[r2SCAN+rVV10] polar orthorhombic HfO₂ containing Sn on 6.25% of cation sites and uncompensated V_O on 3.12% of O sites, stress-free, single Hf₃₀Sn₂O₆₂ special quasirandom structure, collective polarization reversal through the nonpolar tetragonal intermediate (remark: this method missed its lab check; the tetragonal structure is distorted; real films switch at far lower fields): intrinsic coercive field from the maximum slope of the switching path, forward = 15.4 MV/cm, Ec,int from the path's maximum slope, backward direction = 10.0 MV/cm
[DFT-r2SCAN] ZrO₂:Sr (Pca2₁, 3.12% cation-site substitution, 1.56% of O sites vacant for charge balance), zero stress, single Zr₃₁SrO₆₃ SQS, homogeneous polarization switching via Pbcm, O ions crossing the cation planes (remark: the same calculation in r2SCAN+rVV10 missed its lab check; real films switch at far lower fields): intrinsic coercive field from the maximum slope of the switching path, forward = 15.2 MV/cm, Ec,int from the path's maximum slope, backward direction = 15.2 MV/cm
[DFT-PBEsol] wurtzite-structure AlN with 33.3% of its cation sites occupied by Lu, (0001) thin film, in-plane biaxial strain -2%, one Al₃₂Lu₁₆N₄₈ quasirandom supercell, homogeneous ferroelectric switching along the path through the planar h-BN-like configuration (remark: the same calculation in r2SCAN+rVV10 missed its lab check; real films switch at far lower fields): intrinsic coercive field from the maximum slope of the switching path, forward = 34.0 MV/cm, Ec,int from the path's maximum slope, backward direction = 34.1 MV/cm
[DFT-PBEsol] HfO₂ in the polar orthorhombic Pca2_1 phase, (111) thin film, +3% biaxial misfit strain, collective polarization reversal with O²⁻ moving across the cation layers, via space group Pbcm (remark: the same calculation in r2SCAN+rVV10 missed its lab check; real films switch at far lower fields): intrinsic coercive field from the maximum slope of the switching path, forward = 18.2 MV/cm, Ec,int from the path's maximum slope, backward direction = 18.1 MV/cm
[r2SCAN+rVV10] ZrO₂:Si (Pca2₁, Si on 6.25% of cation sites), all stresses relaxed to zero, one SQS model Zr₃₀Si₂O₆₄, homogeneous (not domain-wall) switching with polar and spacer layers swapped (remark: this method missed its lab check; the path passes a structure below both polar states; real films switch at far lower fields): intrinsic coercive field from the maximum slope of the switching path, forward = 23.9 MV/cm, Ec,int from the path's maximum slope, backward direction = 7.5 MV/cm
[DFT (LDA)] polar orthorhombic (Pca21) Hf0.5Zr0.5O2 with Y on 3.12% of the cation sites, Gd on 3.12% of the cation sites and compensating vacancies on 1.56% of the O sites, stress-free, one quasi-random Hf15Zr15YGdO63 cell, uniform polarization reversal through the tetragonal structure (remark: the same calculation in r2SCAN+rVV10 missed its lab check; real films switch at far lower fields): intrinsic coercive field from the maximum slope of the switching path, forward = 9.7 MV/cm, Ec,int from the path's maximum slope, backward direction = 7.8 MV/cm
[DFT (LDA)] (Zn, Hf)-codoped w-GaN with Zn on 16.7% and Hf on 16.7% of cation sites, cell relaxed to zero stress, single Ga₃₂Zn₈Hf₈N₄₈ SQS, all units switched together via the layered hexagonal phase (remark: the same calculation in r2SCAN+rVV10 missed its lab check; real films switch at far lower fields): intrinsic coercive field from the maximum slope of the switching path, forward = 23.8 MV/cm, Ec,int from the path's maximum slope, backward direction = 24.9 MV/cm
[DFT (LDA)] ZrO₂:Sc (Pca2₁, 6.25% cation-site substitution, 1.56% of O sites vacant for charge balance), (111) film with εxx = εyy = -3% in the film plane, one Zr₃₀Sc₂O₆₃ SQS supercell, all polar units switched together via the tetragonal phase (remark: the same calculation in r2SCAN+rVV10 missed its lab check; real films switch at far lower fields): intrinsic coercive field from the maximum slope of the switching path, forward = 8.7 MV/cm, Ec,int from the path's maximum slope, backward direction = 11.6 MV/cm
[DFT (LDA)] ZrO₂:Ge (Pca2₁, Ge on 6.25% of cation sites), (001) layer under equibiaxial strain of +1%, one Zr₃₀Ge₂O₆₄ special quasi-random cell, domain-wall-free switching through Pbcm with oxygen displaced across the cation layers (remark: the same calculation in r2SCAN+rVV10 missed its lab check; real films switch at far lower fields): intrinsic coercive field from the maximum slope of the switching path, forward = 17.3 MV/cm, Ec,int from the path's maximum slope, backward direction = 17.4 MV/cm
[DFT-PBEsol] polar Pca2₁ Hf₀.₅Zr₀.₅O₂ with cation-site fractions of 12.5% Al and 12.5% Nb, all stresses relaxed to zero, one SQS model Hf₁₂Zr₁₂Al₄Nb₄O₆₄, homogeneous (not domain-wall) switching with polar and spacer layers swapped (remark: the same calculation in r2SCAN+rVV10 missed its lab check; real films switch at far lower fields): intrinsic coercive field from the maximum slope of the switching path, forward = 5.9 MV/cm, Ec,int from the path's maximum slope, backward direction = 5.8 MV/cm
[r2SCAN+rVV10] wurtzite ZnO with Cd on 25% of the cation sites, stress-free, one quasi-random Zn36Cd12O48 cell, uniform polarization reversal through the layered hexagonal structure (remark: this method missed its lab check; real films switch at far lower fields): intrinsic coercive field from the maximum slope of the switching path, forward = 15.4 MV/cm, Ec,int from the path's maximum slope, backward direction = 15.0 MV/cm
[DFT (LDA)] polar Pca2₁ HfO₂ with cation-site fractions of 6.25% La and 6.25% Nb, all stresses relaxed to zero, one SQS model Hf₂₈La₂Nb₂O₆₄, homogeneous (not domain-wall) switching with polar and spacer layers swapped (remark: the same calculation in r2SCAN+rVV10 missed its lab check; another path to the same state is lower; real films switch at far lower fields): intrinsic coercive field from the maximum slope of the switching path, forward = 15.3 MV/cm, Ec,int from the path's maximum slope, backward direction = 16.8 MV/cm
[DFT-r2SCAN] wurtzite-type Al₀.₇₅Sc₀.₂₅N containing Hf at 6.25% of cation sites and charge-balancing cation vacancies at 2.08% of cation sites, cell relaxed to zero stress, single Al₃₂Sc₁₂Hf₃N₄₈ SQS, all units switched together via the layered hexagonal phase (remark: the same calculation in r2SCAN+rVV10 missed its lab check; real films switch at far lower fields): intrinsic coercive field from the maximum slope of the switching path, forward = 14.1 MV/cm, Ec,int from the path's maximum slope, backward direction = 13.1 MV/cm
[DFT (LDA)] wurtzite AlN with In on 8.33% of the cation sites, with the dopants filling whole columns along c, stress-free, Al44In4N48 cell, uniform polarization reversal through the layered hexagonal structure (remark: the same calculation in r2SCAN+rVV10 missed its lab check; real films switch at far lower fields): intrinsic coercive field from the maximum slope of the switching path, forward = 33.0 MV/cm, Ec,int from the path's maximum slope, backward direction = 33.0 MV/cm
[DFT-PBEsol] wurtzite-structure AlN with 16.7% of its cation sites occupied by Sc, (0001) thin film, in-plane biaxial strain +3%, one Al₄₀Sc₈N₄₈ quasirandom supercell, homogeneous ferroelectric switching along the path through the planar h-BN-like configuration (remark: the same calculation in r2SCAN+rVV10 missed its lab check; real films switch at far lower fields): intrinsic coercive field from the maximum slope of the switching path, forward = 13.1 MV/cm, Ec,int from the path's maximum slope, backward direction = 13.0 MV/cm
[DFT-PBEsol] wurtzite-structure GaN with 8.33% of its cation sites occupied by La, (0001) thin film, in-plane biaxial strain +1%, one Ga₄₄La₄N₄₈ quasirandom supercell, homogeneous ferroelectric switching along the path through the planar h-BN-like configuration (remark: the same calculation in r2SCAN+rVV10 missed its lab check; real films switch at far lower fields): intrinsic coercive field from the maximum slope of the switching path, forward = 36.7 MV/cm, Ec,int from the path's maximum slope, backward direction = 36.2 MV/cm
[DFT-PBEsol] polar orthorhombic (Pca21) HfO2 with Mg on 3.12% of the cation sites and compensating vacancies on 1.56% of the O sites, (001) film at 0% biaxial strain, one quasi-random Hf31MgO63 cell, uniform polarization reversal through the tetragonal structure (remark: the same calculation in r2SCAN+rVV10 missed its lab check; the tetragonal structure is distorted; real films switch at far lower fields): intrinsic coercive field from the maximum slope of the switching path, forward = 17.7 MV/cm, Ec,int from the path's maximum slope, backward direction = 14.9 MV/cm
[DFT (LDA)] (Mg, Ta)-codoped w-AlN with Mg on 8.33% and Ta on 4.17% of cation sites, cell relaxed to zero stress, single Al₄₂Mg₄Ta₂N₄₈ SQS, all units switched together via the layered hexagonal phase (remark: the same calculation in r2SCAN+rVV10 missed its lab check; real films switch at far lower fields): intrinsic coercive field from the maximum slope of the switching path, forward = 20.7 MV/cm, Ec,int from the path's maximum slope, backward direction = 21.2 MV/cm
[r2SCAN+rVV10] wurtzite-structure GaN with 33.3% of its cation sites occupied by In, (0001) thin film, in-plane biaxial strain +3%, one Ga₃₂In₁₆N₄₈ quasirandom supercell, homogeneous ferroelectric switching along the path through the planar h-BN-like configuration (remark: this method missed its lab check; real films switch at far lower fields): intrinsic coercive field from the maximum slope of the switching path, forward = 29.9 MV/cm, Ec,int from the path's maximum slope, backward direction = 30.1 MV/cm
[DFT (LDA)] HfO₂:Zr (Pca2₁, Zr on 25% of cation sites), all stresses relaxed to zero, one SQS model Hf₂₄Zr₈O₆₄, homogeneous (not domain-wall) switching with polar and spacer layers swapped (remark: the same calculation in r2SCAN+rVV10 missed its lab check; another path to the same state is lower; real films switch at far lower fields): intrinsic coercive field from the maximum slope of the switching path, forward = 22.6 MV/cm, Ec,int from the path's maximum slope, backward direction = 22.4 MV/cm
[DFT-r2SCAN] ZrO₂:Mg (Pca2₁, 3.12% cation-site substitution, 1.56% of O sites vacant for charge balance), (001) layer under equibiaxial strain of -1%, one Zr₃₁MgO₆₃ special quasi-random cell, domain-wall-free switching through Pbcm with oxygen displaced across the cation layers (remark: the same calculation in r2SCAN+rVV10 missed its lab check; real films switch at far lower fields): intrinsic coercive field from the maximum slope of the switching path, forward = 14.4 MV/cm, Ec,int from the path's maximum slope, backward direction = 14.4 MV/cm
[DFT-r2SCAN] HfO₂:Al (Pca2₁, 6.25% cation-site substitution, 1.56% of O sites vacant for charge balance), (001) layer under equibiaxial strain of +1%, one Hf₃₀Al₂O₆₃ special quasi-random cell, domain-wall-free switching through Pbcm with oxygen displaced across the cation layers (remark: the same calculation in r2SCAN+rVV10 missed its lab check; real films switch at far lower fields): intrinsic coercive field from the maximum slope of the switching path, forward = 20.9 MV/cm, Ec,int from the path's maximum slope, backward direction = 17.6 MV/cm
[DFT-PBEsol] HfO₂:Pb (Pca2₁, 3.12% cation-site substitution, 1.56% of O sites vacant for charge balance), stress-free, single Hf₃₁PbO₆₃ special quasirandom structure, collective polarization reversal through the nonpolar tetragonal intermediate (remark: the same calculation in r2SCAN+rVV10 missed its lab check; the tetragonal structure is no minimum here, so the path may pass by others; real films switch at far lower fields): intrinsic coercive field from the maximum slope of the switching path, forward = 16.1 MV/cm, Ec,int from the path's maximum slope, backward direction = 10.8 MV/cm
[DFT-r2SCAN] (Zn, Ta)-codoped w-AlN with Zn on 16.7% and Ta on 8.33% of cation sites, cell relaxed to zero stress, single Al₃₆Zn₈Ta₄N₄₈ SQS, all units switched together via the layered hexagonal phase (remark: the same calculation in r2SCAN+rVV10 missed its lab check; real films switch at far lower fields): intrinsic coercive field from the maximum slope of the switching path, forward = 27.1 MV/cm, Ec,int from the path's maximum slope, backward direction = 26.7 MV/cm
[DFT-PBEsol] polar Pca2₁ HfO₂ with cation-site fractions of 12.5% Al and 12.5% Ta, all stresses relaxed to zero, one SQS model Hf₂₄Al₄Ta₄O₆₄, homogeneous (not domain-wall) switching with polar and spacer layers swapped (remark: the same calculation in r2SCAN+rVV10 missed its lab check; real films switch at far lower fields): intrinsic coercive field from the maximum slope of the switching path, forward = 10.3 MV/cm, Ec,int from the path's maximum slope, backward direction = 8.3 MV/cm
[r2SCAN+rVV10] wurtzite-structure ZnO with 8.33% of its cation sites occupied by Ca, cell relaxed to zero stress, single Zn₄₄Ca₄O₄₈ SQS, all units switched together via the layered hexagonal phase (remark: this method missed its lab check; real films switch at far lower fields): intrinsic coercive field from the maximum slope of the switching path, forward = 15.2 MV/cm, Ec,int from the path's maximum slope, backward direction = 15.3 MV/cm
[r2SCAN+rVV10] Hf₀.₂₅Zr₀.₇₅O₂:Ge (Pca2₁, Ge on 6.25% of cation sites), zero stress, single Zr₂₃Hf₇Ge₂O₆₄ SQS, homogeneous polarization switching via Pbcm, O ions crossing the cation planes (remark: this method missed its lab check; real films switch at far lower fields): intrinsic coercive field from the maximum slope of the switching path, forward = 17.2 MV/cm, Ec,int from the path's maximum slope, backward direction = 17.2 MV/cm
[DFT-PBEsol] wurtzite GaN with B on 4.17% of the cation sites, stress-free, one quasi-random Ga46B2N48 cell, uniform polarization reversal through the layered hexagonal structure (remark: the same calculation in r2SCAN+rVV10 missed its lab check; real films switch at far lower fields): intrinsic coercive field from the maximum slope of the switching path, forward = 37.0 MV/cm, Ec,int from the path's maximum slope, backward direction = 37.2 MV/cm
[DFT-PBEsol] ZrO₂:Fe (Pca2₁, 12.5% cation-site substitution, 3.12% of O sites vacant for charge balance), all stresses relaxed to zero, one SQS model Zr₂₈Fe₄O₆₂, homogeneous (not domain-wall) switching with polar and spacer layers swapped (remark: the same calculation in r2SCAN+rVV10 missed its lab check; real films switch at far lower fields): intrinsic coercive field from the maximum slope of the switching path, forward = 8.6 MV/cm, Ec,int from the path's maximum slope, backward direction = 5.2 MV/cm
[DFT-PBEsol] HfO₂:Mn (Pca2₁, 3.12% cation-site substitution, 1.56% of O sites vacant for charge balance), zero stress, single Hf₃₁MnO₆₃ SQS, homogeneous polarization switching via Pbcm, O ions crossing the cation planes (remark: the same calculation in r2SCAN+rVV10 missed its lab check; real films switch at far lower fields): intrinsic coercive field from the maximum slope of the switching path, forward = 17.5 MV/cm, Ec,int from the path's maximum slope, backward direction = 17.5 MV/cm
[r2SCAN+rVV10] polar orthorhombic (Pca21) ZrO2 with Ga on 6.25% of the cation sites and compensating vacancies on 1.56% of the O sites, stress-free, one quasi-random Zr30Ga2O63 cell, uniform polarization reversal with oxygen crossing the cation planes, through Pbcm (remark: this method missed its lab check; real films switch at far lower fields): intrinsic coercive field from the maximum slope of the switching path, forward = 14.5 MV/cm, Ec,int from the path's maximum slope, backward direction = 12.5 MV/cm
[r2SCAN+rVV10] polar orthorhombic (Pca2_1) HfO₂, Al on 6.25% of cation sites, Si on 3.12% of cation sites, compensating O vacancies on 1.56% of O sites, zero stress, single Hf₂₉Al₂SiO₆₃ SQS, homogeneous polarization switching via Pbcm, O ions crossing the cation planes (remark: this method missed its lab check; real films switch at far lower fields): intrinsic coercive field from the maximum slope of the switching path, forward = 22.5 MV/cm, Ec,int from the path's maximum slope, backward direction = 16.2 MV/cm